{"formula": "TaMo3Se8", "case": "neutral V_Se (site 2 of 4) in a sheet, periodic cell with 36 atoms", "xc": "GGA-PBEsol", "work function [eV]": 5.35}
{"formula": "orthorhombic IrMoO5(010)", "sg": "#38", "case": "d_slab = 9.9 Å", "xc": "r²SCAN", "work function [eV]": 5.34}
{"formula": "orthorhombic Fe2Co(001)", "sg": "#69", "case": "d_slab = 12.1 Å", "xc": "GGA-PBE", "work function [eV]": 4.76}
{"formula": "orthorhombic PdCuSn2(010)", "sg": "#58", "case": "d_slab = 7.0 Å", "xc": "GGA-PBEsol", "work function [eV]": 4.16}
{"formula": "tetragonal Zr2Ni(101)", "sg": "#140", "case": "d_slab = 10.0 Å", "xc": "GGA-PBE", "work function [eV]": 3.54}
{"formula": "BiSb3Te6", "case": "neutral V_Sb (site 2 of 3) in a sheet, periodic cell with 20 atoms", "xc": "HSE", "remark": "doubtful", "work function [eV]": 5.36}
{"formula": "tetragonal zirconium silicon sulfide(100)", "sg": "#129", "case": "d_slab = 10.5 Å", "xc": "GGA-PBE", "work function [eV]": 4.60}
{"formula": "VMo3", "sg": "Cmmm", "case": "(010) surface, 8.8 Å film", "xc": "GGA-PBE", "work function [eV]": 4.23}